pyrochlore Lu2Sn2O7 was studied in HSE06 hybrid DFT, where its theoretical band gap Eg equals 4.37 eV.